First-principles data

Calculations on Sn3GeTe4 (R3m) with r²SCAN+rVV10 yield a mean linear thermal expansion (100 K) of 13.3 ppm/K, a mean linear thermal expansion (200 K) of 14.3 ppm/K, a mean linear thermal expansion (300 K) of 14.5 ppm/K, a mean linear thermal expansion (400 K) of 14.6 ppm/K, a mean linear thermal expansion (500 K) of 14.6 ppm/K and a mean linear thermal expansion (700 K) of 14.6 ppm/K. With r2SCAN, we obtain for RuIn$_{3}$ (P4$_{2}$/mnm) a mean linear thermal expansion (100 K) of 5.7 ppm/K, a mean linear thermal expansion (200 K) of 7.6 ppm/K, a mean linear thermal expansion (300 K) of 8.1 ppm/K, a mean linear thermal expansion (400 K) of 8.3 ppm/K, a mean linear thermal expansion (500 K) of 8.4 ppm/K and a mean linear thermal expansion (700 K) of 8.5 ppm/K.